* ScAl3N4 (Pm-3m), +3% uniaxial strain along [110]: r2SCAN0 calculated band gap Eg 4.3 eV
* K2HgAs (P63/mmc), +2% biaxial strain in the (10-10) plane: PET-MAD-S 1.6 (machine-learned potential) energy relative to the unstrained structure 1.465 meV/atom, mean biaxial stress (tension positive) 0.371 GPa
* SnCd3Se3Te (Pmmm): DFT (LDA) atomic volume 24 A^3/atom
* HfTiO4 (hafnium titanate) (Pc), ε_[010] = +3.6%, uniaxial: DFT-HSE06 calculated band gap Eg 4.4 eV [expt.: HfTiO4 (orthorhombic, Pbcn): optical gap = 3.42 eV (nanostructure, nanocrystalline sputtered film, allowed indirect transition, optical transmission)]